crystal & symmetry & system & theory & result & measured \\
\hline
Bi2Po2Te & Pnma & (101) surface & r²SCAN+rVV10 & surface energy 0.30 J/m² & - \\
BiCuSe$_{2}$ & P3m1, trigonal & - & r²SCAN+rVV10 & formation energy -0.30 eV per atom & BiCuSe2 (phase not stated): formation enthalpy = -105.9 kJ/mol, or -0.2744 eV/atom (298 K, EMF) \\
CdIn$_{2}$GeAs$_{4}$ & I-42m, tetragonal & - & r2SCAN meta-GGA & shear modulus 30 GPa; Young's modulus 76 GPa & - \\
Cs$_{2}$KCoH$_{6}$ & Fm-3m, cubic & - & r2SCAN meta-GGA & calculated band gap 2.22 eV & - \\